clean Ru(0001), reaction HfCp(NMe2)3 → C11H22HfN3* + H* (by C-H scission; HfCp(NMe2)3 = (cyclopentadienyl)tris(dimethylamido)hafnium) at a full inhibitor layer of acetylacetone (enol) (bound by Hacac → C5H7O2* + ½ H2; 2.5 per nm²), less one molecule per cell,, 1.57 nm² supercell, gas pressure 10 Pa by transition-state theory on optB88-vdW//r2SCAN+rVV10 (remark: not checked against measurements; assumes that the H is carried off; with estimated vibrations) → lg(r_net / s⁻¹) per site, competing pathways excluded, T = 150 °C 0.7, lg(r_net / s⁻¹) per site, competing pathways excluded, T = 250 °C -0.7, lg(r_net / s⁻¹) per site, competing pathways excluded, T = 350 °C -1.7
bare Co(0001), reaction Ru(tmm)(CO)3 → Ru(tmm)(CO)2* + CO* (Ru(tmm)(CO)3 = tricarbonyl(trimethylenemethane)ruthenium) at a full inhibitor layer of aniline (bound by aniline → C6H6N* + ½ H2; 2.0 per nm²), 1.47 nm² cell, gas at 10 Pa by transition-state theory on optB88-vdW//r2SCAN+rVV10 (remark: not checked against measurements; from a constrained structure, not a true saddle; the inhibitors move aside, over an unknown barrier; the top may be a constrained point on the way into the layer; with estimated vibrations) → lg(r_net / s⁻¹) per site, competing pathways excluded, T = 150 °C -3.9, lg(r_net / s⁻¹) per site, competing pathways excluded, T = 250 °C -3.5, lg(r_net / s⁻¹) per site, competing pathways excluded, T = 350 °C -3.1
a-HfO2 with a surface OH coverage of 6.7 per nm², reaction [C6H6N]* + HfCl4 → Cl* + [C6H6N]HfCl3 at a full inhibitor layer of aniline (bound by aniline + OH* → C6H6N* + H2O; 4.2 per nm²), 1.19 nm² supercell, gas pressure 10 Pa by transition-state theory on ωB97M-V//r2SCAN+rVV10 (remark: not checked against measurements; from a constrained structure, not a true saddle; one patch of a glass that a learned potential made; with estimated vibrations) → lg(r_net / s⁻¹) per site, competing pathways excluded, T = 150 °C -6.4, lg(r_net / s⁻¹) per site, competing pathways excluded, T = 250 °C -5.6, lg(r_net / s⁻¹) per site, competing pathways excluded, T = 350 °C -5.0
clean W(110), reaction HfCp(NMe2)3 → C11H22HfN3* + H* (by C-H scission; HfCp(NMe2)3 = (cyclopentadienyl)tris(dimethylamido)hafnium) at a full inhibitor layer of benzotriazole (bound by benzotriazole → C6H5N3*; 2.0 per nm²), less one molecule per cell,, 1.48 nm² supercell, gas pressure 10 Pa by transition-state theory on r2SCAN+rVV10 (remark: not checked against measurements; assumes that the H is carried off; with estimated vibrations) → lg(r_net / s⁻¹) per site, competing pathways excluded, T = 150 °C -0.3, lg(r_net / s⁻¹) per site, competing pathways excluded, T = 250 °C 2.3, lg(r_net / s⁻¹) per site, competing pathways excluded, T = 350 °C 3.6
amorphous Si3N4 surface with 4.3 NH2 nm⁻² and 4.3 NH nm⁻², reaction [C5H7O2]* + Ru(dmpd)2 → dmpd* + [C5H7O2]Ru(dmpd) (Ru(dmpd)2 = bis(2,4-dimethylpentadienyl)ruthenium) at a full inhibitor layer of acetylacetone (enol) (bound by Hacac + NH2* → C5H7O2* + NH3; 3.4 per nm²), less one molecule per cell,, 1.16 nm² supercell, gas pressure 10 Pa by transition-state theory on ωB97M-V//r2SCAN+rVV10 (remark: not checked against measurements; from a constrained structure, not a true saddle; its edge-sharing tetrahedra may be unusually reactive; one patch of a glass that a learned potential made; the final products' energy is unknown; the slab has a lower form; with estimated vibrations) → lg(r_net / s⁻¹) per site, competing pathways excluded, T = 150 °C -79.1, lg(r_net / s⁻¹) per site, competing pathways excluded, T = 250 °C -64.4, lg(r_net / s⁻¹) per site, competing pathways excluded, T = 350 °C -54.4
clean Cu(111), reaction RuCp2 → C10H9Ru* + H* (by C-H scission; RuCp2 = bis(cyclopentadienyl)ruthenium) at a full inhibitor layer of acetylacetone (enol) (bound by Hacac → C5H7O2* + ½ H2; 2.7 per nm²), 1.48 nm² supercell, gas pressure 10 Pa by transition-state theory on rev-vdW-DF2//r2SCAN+rVV10 (remark: not checked against measurements; assumes that the H is carried off; the inhibitors move aside, over an unknown barrier; with estimated vibrations) → lg(r_net / s⁻¹) per site, competing pathways excluded, T = 150 °C -13.3, lg(r_net / s⁻¹) per site, competing pathways excluded, T = 250 °C -10.7, lg(r_net / s⁻¹) per site, competing pathways excluded, T = 350 °C -8.9
bare Mo(110), reaction MoCp2H2 → MoH(C5H5)2* + H* (MoCp2H2 = bis(cyclopentadienyl)dihydridomolybdenum) at a full inhibitor layer of (dimethylamino)trimethylsilane (bound by SiMe3(NMe2) → SiC5H14N* + ½ H2; 2.0 per nm²), less one molecule per cell,, 1.54 nm² cell, gas at 10 Pa by transition-state theory on optB88-vdW//r2SCAN+rVV10 (remark: not checked against measurements; from a constrained structure, not a true saddle; the true top may be higher; with estimated vibrations) → lg(r_net / s⁻¹) per site, competing pathways excluded, T = 150 °C 4.2, lg(r_net / s⁻¹) per site, competing pathways excluded, T = 250 °C 4.2, lg(r_net / s⁻¹) per site, competing pathways excluded, T = 350 °C 4.1
clean TiN(100) surface, reaction [C2H5O]* + Ru(dmbd)(CO)3 → [C2H5O]Ru(dmbd)(CO)2* + CO (Ru(dmbd)(CO)3 = tricarbonyl(2,3-dimethylbutadiene)ruthenium) at a full inhibitor layer of ethanol (bound by EtOH → C2H5O* + ½ H2; 6.7 per nm²), less one molecule per cell,, 1.78 nm² supercell, gas pressure 10 Pa by transition-state theory on optB88-vdW//r2SCAN+rVV10 (remark: not checked against measurements; a higher saddle may lie on the way; an unconfirmed saddle; its electronic state is in doubt; with estimated vibrations) → lg(r_net / s⁻¹) per site, competing pathways excluded, T = 150 °C -26.1, lg(r_net / s⁻¹) per site, competing pathways excluded, T = 250 °C -21.7, lg(r_net / s⁻¹) per site, competing pathways excluded, T = 350 °C -18.8